Simulation summary

Task: estimate the GFN1-xTB (tight binding) result for Ge3 Sn1 (R3m, no. 160) (+4.5% shear, axes [0001] and [1-100]).
Answer: strain energy 4.157 meV per atom and σ_shear 1.057 GPa

Task: estimate the MACE-MPA-0 (machine-learned potential) result for Nb3 Ti1 (P2/m, no. 10).
Answer: V/N 18.0 A^3/atom

Q: What does SevenNet-0 (machine-learned potential) give for CuTaCo2 (P4/mmm)?
A: The lowest q = 0 optical phonon frequency ν_opt (minus sign if imaginary) is 125.7 cm⁻¹.

Task: estimate the PBE+D3 result for C6 Si5 Sn1 (P3m1, no. 156).
Answer: formation energy from the elements 0.04 eV/atom